Computed values

tetragonal ordered In0.2Al0.8P (space group I-4m2) was studied in r2SCAN meta-GGA, where its static dielectric constant ε0 equals 10.0.

tetragonal HfN2OZr (space group I4mm) (at 9 GPa) was studied in DFT (PBEsol) (remark: without LO-TO splitting), where its ω_max(Γ) equals 845 cm-1.

Within MACE-MPA-0 (machine-learned potential), rhombohedral ordered HgSe0.6Te0.4 (space group R3m) (in the unit cell of Cd5Se3Te2) is found to have a softest optical mode frequency at q = 0 (negative if unstable) of 17.72 cm-1.

Within HSE03, rhombohedral BaGaPdSr (space group R3m) (at 2 GPa) (remark: without LO-TO splitting) is found to have an ω_max(Γ) of 181 cm-1.

BaCaMgTe3 (space group Cmcm) (-3% biaxial strain in the (100) plane) was studied in DFT (PBEsol) (remark: without LO-TO splitting), where its ω_max(Γ) equals 277 cm-1.

cubic AlCoHfIr (space group F-43m) was studied in r2SCAN meta-GGA, where its calculated energy band gap equals 0.00 eV.

AlB2-type ScZn2 was studied in r2SCAN meta-GGA, where its softest optical mode frequency at q = 0 (negative if unstable) equals 119.4 cm-1.

SrClI (space group P4/nmm) (on the lattice of SrBrI) was studied in GW (G0W0@HSE06), where its calculated direct gap Eg,dir equals 6.077 eV.

Within AM05, rhombohedral C4Ge3Ti (space group R3m) is found to have a direction-averaged hole mass mh (harmonic mean) of 0.528 m0.

orthorhombic AlTa (space group Cmmm) was studied in PET-OMAD-S (machine-learned potential) (remark: doubtful), where its ΔEf equals -0.23 eV per atom. In the lab, AlTa (phase not stated) shows a formation enthalpy of -19.2 kcal/mol (298 K).

Within TPSS, ScZrSnC (space group P63mc) is found to have a ΔEf of -0.90 eV per atom.

trigonal Ga2LaSi2Y (space group P-3m1) was studied in PET-OMat-S (machine-learned potential), where its incompressibility equals 69 GPa.

hexagonal PtRhTa (space group P63/mmc) (in the unit cell of TaRhCo) was studied in r2SCAN meta-GGA, where its average nearest-neighbor distance ⟨dNN⟩ equals 2.509 Å and its average of the 11 shortest interatomic distances from the Pt site equals 2.661 Å.

Within r2SCAN meta-GGA, MgHg3S2Se2 (space group R3m) is found to have a cell volume per atom of 26.9 Å^3/atom.

monoclinic BrI2KSn (space group P21/m) was studied in DD-RSH-CAM, where its calculated direct gap Eg,dir equals 3.678 eV.

Within HSE06 hybrid DFT, trigonal As2B2GaN (space group P3m1) (at 3 GPa) is found to have a calculated direct gap Eg,dir of 0.947 eV.